formula & space group & case & theory & remark & result & lab value \\
\hline
NiAuCu₂Sn₄ & P3m1 & - & DFT-LDA & doubtful: it includes the strain energy of another functional's geometry & ΔHf -0.15 eV atom⁻¹ & - \\
hcp Au & P63/mmc & - & EAM (force field) & - & incompressibility 166 GPa & Au (Fm-3m): bulk modulus = 165 GPa \\
TiS₂ & Fm-3m & in the ZrS₂ lattice & PW91 & doubtful & electronic density of states near the Fermi level (within about 0.2 eV) 0.972 states/eV per atom & - \\
Ta₂Nb₂ZrWN₆ & P-6 & - & GGA-PBE & - & volumetric mass density 10.76 g/cm^3; ⟨dNN⟩ 2.090 angstrom; lattice parameter along the a axis 5.248 angstrom; unit-cell edge length c 5.869 angstrom; mean bond length between the Zr site and its 6 nearest neighbours 2.225 angstrom & - \\
Ni₂AuSn & Fm-3m & - & GGA-PBEsol & - & mean atomic volume 14.2 Å³/atom & - \\
cubic perovskite PbSnO3 & Pm-3m & at 3 GPa & SevenNet-l3i5 (machine-learned potential) & without LO-TO splitting & highest-frequency Γ mode without LO–TO splitting 654 1/cm & - \\
FeCoPt & Imm2 & - & revTPSS & - & net spin moment 1.63 μB per atom & - \\
ordered In₁.₅Ga₀.₅O₃ & R3 & -1.6% equibiaxial strain in (0001) & MACE-MPA-0 (machine-learned potential) & - & mean atomic volume 12.1 Å³/atom & - \\
C1b MnPtSb & - & - & GGA-PBE & - & ΔHf -0.36 eV atom⁻¹ & - \\
ordered Mg₀.₂₅Cd₀.₅Hg₀.₂₅Te & Cm & ε_[001] = -1.2%, uniaxial & MACE-MPA-0 (machine-learned potential) & - & E_strained − E_unstrained 0.571 meV/atom; uniaxial stress (+ tensile, − compressive) -0.415 GPa & - \\
NiAs-type PtSn & P63/mmc & -1% uniaxial strain along [0001] & r²SCAN & - & electronic density of states near the Fermi level (within about 0.2 eV) 0.347 states/eV per atom; ⟨vF⟩ 10.61 10⁵ m/s; E_strained − E_unstrained 1.808 meV/atom; uniaxial stress (+ tensile, − compressive) -2.701 GPa & - \\
WMoN2 & Cc & - & SevenNet-0 (machine-learned potential) & - & mean atomic volume 10.4 Å³/atom & - \\
TaAg₃ & Pm-3m & ε_[111] = +3%, uniaxial & AM05 & doubtful & E_strained − E_unstrained 7.293 meV/atom & - \\
Sn₄Ge₃Si₅ & Cm & +2% equibiaxial strain in (010) & DFT-LDA & - & electronic density of states near the Fermi level (within about 0.4 eV) 0.075 states/eV per atom; E_strained − E_unstrained 8.183 meV/atom; mean in-plane stress σ∥ (positive = tensile) 2.430 GPa & - \\
ordered AlSb₀.₂₅As₀.₇₅ & P-43m & - & PET-OMat-S (machine-learned potential) & without LO-TO splitting & highest-frequency Γ mode without LO–TO splitting 373 1/cm & - \\
ordered Ta₀.₅Nb₀.₅P & Cm & - & PET-OMat-S (machine-learned potential) & - & ΔHf -0.95 eV atom⁻¹ & - \\